{"compound": "Ca6Sb2AsP", "space_group": "No. 14", "system": "H_i defect, at the allowed chemical potentials that minimize its formation energy", "method": "r2SCAN+rVV10 with HSE06 band edges", "formation energy with Fermi level in mid gap [eV]": 1.20}